Within r²SCAN, MgAl3Si5 (P-43m) is found to have a shear modulus μ of 28 GPa and a Young's modulus E of 75 GPa.